First-principles data

compound	case	functional	remark	minimum E_seg with respect to an equivalent bulk CoSi₂ site (negative if bound) [eV]
Mg substituting for Si at the Σ11 (113)[1-10] symmetric tilt grain boundary in fluorite CoSi2	1.07 solute atoms per nm²	RPBE	not checked against measurements	-1.02